GGA-PBE predicts that BaAl$_2$SnO$_6$ (R32, No. 155) has a volumetric mass density of 5.871 g/cm3, an average nearest-neighbor distance of 2.016 Å, a lattice constant a of 5.411 Å, a cell length c of 13.59 Å and a ⟨d$_{NN}$⟩ (Sn site, 3-fold coordination) of 2.074 Å.

GGA-PBE gives ZrNbO$_2$ (P$\bar{6}$, No. 174) a volumetric mass density of 7.231 g/cm3, an average nearest-neighbor distance of 2.160 Å, a lattice constant a of 5.100 Å, a cell length c of 6.610 Å and a ⟨d$_{NN}$⟩ (Nb site, 6-fold coordination) of 2.250 Å.

GGA-PBEsol gives ordered HgS$_{0.5}$Se$_{0.5}$ (Pmn2$_1$, No. 31) a volumetric mass density of 7.811 g/cm3 and an average nearest-neighbor distance of 2.572 Å.

GGA-PBEsol gives MnNiAs (Pmm2, No. 25) a volumetric mass density of 8.265 g/cm3, an average nearest-neighbor distance of 2.344 Å, a lattice constant a of 3.545 Å, a b-axis length of 3.608 Å, a cell length c of 5.923 Å and a mean first-shell distance at the Ni site of 2.567 Å.

GGA-PBEsol gives La$_2$Bi (I4/mmm, No. 139) a volumetric mass density of 8.239 g/cm3, an average nearest-neighbor distance of 3.323 Å, a lattice constant a of 4.626 Å, a cell length c of 18.34 Å and a mean first-shell distance at the La site of 3.352 Å.

r²SCAN gives ordered MgSe$_{0.75}$Te$_{0.25}$ (P3m1, No. 156) a volumetric mass density of 3.430 g/cm3, an average nearest-neighbor distance of 2.596 Å, a lattice constant a of 4.304 Å, a cell length c of 13.94 Å and a ⟨d$_{NN}$⟩ (Mg site, 4-fold coordination) of 2.631 Å.

When PbTe (Fm-3m) is measured, the density is 8.2379 g/cm³ (single crystal, 303.2 K) and a = 6.462 Å (rocksalt, 300 K). GGA-PBEsol predicts that rock-salt PbTe (Fm-3m) has a volumetric mass density of 8.318 g/cm3, an average nearest-neighbor distance of 3.221 Å, a lattice constant a of 6.442 Å and a ⟨d$_{NN}$⟩ (Pb site, 6-fold coordination) of 3.221 Å.

GGA-PBE gives K$_2$MgSiO$_4$ (F$\bar{4}$3m, No. 216) a volumetric mass density of 2.377 g/cm3, an average nearest-neighbor distance of 2.106 Å, a lattice constant a of 8.162 Å and a ⟨d$_{NN}$⟩ (Si site, 4-fold coordination) of 1.636 Å.

In the lab, unstrained BaZrO3 (cubic, Pm-3m) shows a density of 6.26 g/cm³ (theoretical (X-ray) density). GGA-PBE predicts that cubic BaZrO$_3$ (Pm$\bar{3}$m, No. 221) ((110) plane strained biaxially by +2.4%) has a volumetric mass density of 5.886 g/cm3, an average nearest-neighbor distance of 2.295 Å, a shortest bond length from Zr to its first coordination sphere of 2.123 Å, a maximum first-shell bond length around zirconium of 2.165 Å and a strain component in the direction normal to (110) of -1.570 %.

GGA-PBE predicts that Zn$_2$PtGa (F$\bar{4}$3m, No. 216) has a volumetric mass density of 10.90 g/cm3, an average nearest-neighbor distance of 2.695 Å, a lattice constant a of 6.223 Å and a ⟨d$_{NN}$⟩ (Zn site, 8-fold coordination) of 2.695 Å.

As measured, Sb2O3 (phase not stated) has a density of 5.566 g/cm³ (specific gravity). GGA-PBEsol gives Sb2O3 (P-3m1) a volumetric mass density of 6.989 g/cm3, an average nearest-neighbor distance of 2.255 Å, a lattice constant a of 3.775 Å, a cell length c of 5.613 Å and a ⟨d$_{NN}$⟩ (Sb site, 7-fold coordination) of 2.396 Å.

r²SCAN predicts that ZrGeSiO$_6$ (P2, No. 3) has a volumetric mass density of 2.919 g/cm3, an average nearest-neighbor distance of 1.693 Å, a lattice constant a of 5.311 Å, a b-axis length of 6.125 Å, a cell length c of 5.652 Å and a conventional unit-cell parameter β of 117.0 degrees.

GGA-PBEsol predicts that Fe$_2$RuZn (Fm$\bar{3}$m, No. 225) has a volumetric mass density of 9.278 g/cm3, an average nearest-neighbor distance of 2.529 Å, a lattice constant a of 5.839 Å and a ⟨d$_{NN}$⟩ (Zn site, 8-fold coordination) of 2.529 Å.

GGA-PBEsol gives Hg4SnSeTe4 (R3m) a volumetric mass density of 9.324 g/cm3, an average nearest-neighbor distance of 2.975 Å, a lattice constant a of 4.237 Å, a cell length c of 51.91 Å and a ⟨d$_{NN}$⟩ (Hg site, 6-fold coordination) of 2.999 Å.

GGA-PBE predicts that In$_3$ScO$_6$ (R3, No. 146) has a volumetric mass density of 6.221 g/cm3, an average nearest-neighbor distance of 2.127 Å, a lattice constant a of 5.523 Å, a cell length c of 14.71 Å and a ⟨d$_{NN}$⟩ (Sc site, 6-fold coordination) of 2.153 Å.

GGA-PBEsol predicts that Ni$_3$Ag$_3$Sn$_2$ (Amm2, No. 38) has a volumetric mass density of 10.01 g/cm3, an average nearest-neighbor distance of 2.659 Å, a lattice constant a of 4.448 Å, a b-axis length of 5.621 Å, a cell length c of 9.782 Å and a ⟨d$_{NN}$⟩ (Ag site, 12-fold coordination) of 2.800 Å.

GGA-PBE gives ordered In$_{0.75}$Ga$_{0.25}$Bi (P$\bar{4}$3m, No. 215) a volumetric mass density of 6.739 g/cm3, an average nearest-neighbor distance of 2.876 Å, a lattice constant a of 6.754 Å and a ⟨d$_{NN}$⟩ (Bi site, 4-fold coordination) of 2.925 Å.

GGA-PBEsol predicts that Mg$_3$GaN (Pm$\bar{3}$m, No. 221) has a volumetric mass density of 3.363 g/cm3, an average nearest-neighbor distance of 2.307 Å, a lattice constant a of 4.261 Å and a ⟨d$_{NN}$⟩ (Mg site, 2-fold coordination) of 2.130 Å.

In the lab, unstrained HfN (Fm-3m) shows a density of 14 g/cm³. GGA-PBEsol gives B3 HfN ((110) plane strained biaxially by +2%) a volumetric mass density of 10.76 g/cm3, an average nearest-neighbor distance of 2.122 Å, a shortest bond length from N to its first coordination sphere of 2.122 Å, a maximum first-shell bond length around nitrogen of 2.137 Å and a strain component in the direction normal to (110) of -1.635 %.

rVV10 predicts that AuH$_4$CoO$_4$ (P$\bar{1}$, No. 2) has a volumetric mass density of 5.385 g/cm3, an average nearest-neighbor distance of 1.189 Å, a lattice constant a of 2.858 Å, a b-axis length of 5.472 Å, a cell length c of 7.094 Å and a ⟨d$_{NN}$⟩ (Au site, 4-fold coordination) of 2.281 Å.

GGA-PBEsol predicts that Zn6SeTe5 (P3m1) has a volumetric mass density of 5.713 g/cm3, an average nearest-neighbor distance of 2.575 Å, a lattice constant a of 4.237 Å, a cell length c of 20.73 Å and a ⟨d$_{NN}$⟩ (Zn site, 4-fold coordination) of 2.595 Å.

GGA-PBEsol predicts that Ag2AuSn (P3m1) has a volumetric mass density of 11.70 g/cm3, an average nearest-neighbor distance of 2.885 Å, a lattice constant a of 3.031 Å, a cell length c of 9.479 Å and a ⟨d$_{NN}$⟩ (Au site, 12-fold coordination) of 2.986 Å.

r²SCAN predicts that ordered Ge$_{0.5}$Si$_{0.5}$O$_2$ (P2$_1$/c, No. 14) has a volumetric mass density of 5.742 g/cm3, an average nearest-neighbor distance of 1.811 Å, a lattice constant a of 4.572 Å, a b-axis length of 4.558 Å, a cell length c of 4.575 Å and a conventional unit-cell parameter β of 92.09 degrees.

Experiment gives K2PtBr6 (Fm-3m) a density of 4.66 g/cm³ (297 K) and a = 10.38 Å (K2PtCl6 type (J1_1)). r²SCAN gives cubic K2PtBr6 (Fm-3m) a volumetric mass density of 4.484 g/cm3, an average nearest-neighbor distance of 2.747 Å, a lattice constant a of 10.37 Å and a ⟨d$_{NN}$⟩ (Pt site, 6-fold coordination) of 2.484 Å.

In the lab, Cu (Fm-3m) shows a density of 8.96 g/cm³ (fc cubic, 293 K) and a = 3.61 Å (cubic). LDA gives fcc Cu a volumetric mass density of 9.646 g/cm3, an average nearest-neighbor distance of 2.492 Å, a lattice constant a of 3.524 Å and a ⟨d$_{NN}$⟩ (Cu site, 12-fold coordination) of 2.492 Å.

In experiments on SnS2 (α), the density is 4.5 g/cm³. PBE+D3(BJ) gives SnS2 (P63/mmc) a volumetric mass density of 4.580 g/cm3, an average nearest-neighbor distance of 2.624 Å, a lattice constant a of 3.586 Å, a cell length c of 11.90 Å and a shortest distance between tin and a neighbouring atom of 2.624 Å.

GGA-PBEsol gives Cs$_2$PtGe$_2$ (P$\bar{3}$m1, No. 164) a volumetric mass density of 4.535 g/cm3, an average nearest-neighbor distance of 2.805 Å, a lattice constant a of 6.133 Å, a cell length c of 6.813 Å and a mean first-shell distance at the Ge site of 2.187 Å.

In the lab, Mn (α, I-43m) shows a density of 7.4 g/cm³ (298 K). GGA-PBE predicts that Mn (Fm-3m) (remark: doubtful) has a volumetric mass density of 8.497 g/cm3, an average nearest-neighbor distance of 2.476 Å, a lattice constant a of 3.502 Å and a ⟨d$_{NN}$⟩ (Mn site, 12-fold coordination) of 2.476 Å.

rev-vdW-DF2 predicts that PbZnS2 (P-6m2) has a volumetric mass density of 4.941 g/cm3, an average nearest-neighbor distance of 2.466 Å, a lattice constant a of 3.885 Å and a ⟨d$_{NN}$⟩ (Pb site, 3-fold coordination) of 2.687 Å.

GGA-PBEsol gives ordered Al$_{0.5}$Ga$_{0.5}$N (R3m, No. 160) a volumetric mass density of 4.731 g/cm3, an average nearest-neighbor distance of 1.906 Å, a lattice constant a of 3.140 Å, a cell length c of 15.38 Å and a mean first-shell distance at the Ga site of 1.937 Å.

GGA-PBE predicts that NbZr2O6 (P-3m1) has a volumetric mass density of 6.271 g/cm3, an average nearest-neighbor distance of 2.183 Å, a lattice constant a of 3.592 Å, a cell length c of 8.798 Å and a ⟨d$_{NN}$⟩ (Nb site, 8-fold coordination) of 2.174 Å.

rVV10 gives WSnSe$_2$Te$_2$ (P3m1, No. 156) a volumetric mass density of 7.319 g/cm3, an average nearest-neighbor distance of 2.810 Å, a lattice constant a of 3.597 Å, a cell length c of 14.49 Å and a ⟨d$_{NN}$⟩ (Sn site, 6-fold coordination) of 3.073 Å.